{"formula": "second transition state in the aqueous cleavage of the Mo-N bond of MoO2(OH)-NHMoO2OH (a cluster model of the oxidised surface of a nitride of Mo) by F⁻", "case": "3 further explicit waters, etchant at 1 mol/L, a path on which the metal first binds the new group; at this point: Mo-N breaks", "xc": "ωB97M-V/SMD//B3LYP-D4", "Wiberg index of the scissile Mo–N bond to the leaving group": 0.04, "central Mo atomic charge (IAO) [e]": 1.93, "charge of the departing N atom in the intrinsic atomic orbital basis [e]": -0.95}